The neutral Ge vacancy in C40 niobium digermanide (27-atom cell) was studied in r2SCAN+D3(BJ)-ATM, where its D(E) averaged from about 0.4 eV below to about 0.4 eV above EF equals 0.357 states/eV per atom. Within rVV10, a sheet of PbBi2Po4 in R-3m (1 layer) is found to have an energy of cleavage of 0.54 J/m^2. Within rev-vdW-DF2, a substitutional B impurity at the C site (next to 6 Hf) in monoclinic Hf₂Ta₄C₅ in C2/m (1 in 15) (remark: doubtful: it includes the strain energy of another functional's geometry) is found to have a substitutional energy of 0.58 eV. monoclinic InGa₄PN₃Sb in Cm was studied in r2SCAN (remark: doubtful), where its D(E) averaged from about 0.4 eV below to about 0.4 eV above EF equals 0.105 states/eV per atom. A sheet of monoclinic ordered SnPtS₀.₅Se₃.₅ in Cm (1 layer) was studied in TASK (remark: doubtful), where its electron affinity equals 4.51 eV. Within PBEsol, the (001) orthorhombic TiTa₂Ge₆ surface in C222 (13.5 Å film) is found to have a work function of 4.33 eV. A neutral Zn vacancy (5-fold site) in Ba2MgZn3Ga4 in P-4m2 (30-atom cell) was studied in r2SCAN, where its D(E) averaged from about 0.4 eV below to about 0.4 eV above EF equals 0.501 states/eV per atom. A sheet of monoclinic V₂CdCl₆ in C2/m (1 layer) was studied in rVV10 (remark: not the ground state), where its energy of cleavage equals 0.26 J/m^2.